Task: estimate the SCAN result for TaNb3B2C2 (space group Cm) (remark: doubtful: it includes the strain energy of another functional's geometry).
Answer: ΔE_mix vs. Cm TaNb3B4 and Cm TaNb3C4 375.9 meV atom⁻¹